Computed values

When MgLi2 (Fd-3m) is calculated with MEAM (force field), the cell volume per atom is 20.6 Å3/atom. When Al<sub>5</sub>InN<sub>6</sub> (#157) is calculated with r2SCAN (remark: without LO-TO splitting), the highest-frequency Γ mode without LO–TO splitting is 775 cm^-1. We ran PBEsol on Pt<sub>3</sub>NiCu<sub>8</sub> (#47) (uniaxially strained by -0.75% along [100]) and found that its lattice parameter along the a axis is 3.637 Å, its b-axis length is 3.692 Å, its lattice constant c is 11.02 Å, its mass density is 12.94 g/cm^3, its mean nearest-neighbour (NN) spacing is 2.579 Å and its shortest Cu–neighbor distance in the first coordination shell is 2.565 Å. When GeSb<sub>2</sub>Te<sub>4</sub> (#119) is calculated with PBEsol (remark: doubtful: it includes the strain energy of another functional's geometry), the formation enthalpy is 0.00 eV/atom. When GeSb2Te4 (phase not stated) is measured, the formation enthalpy is -92 kJ/mol, or -0.136 eV/atom.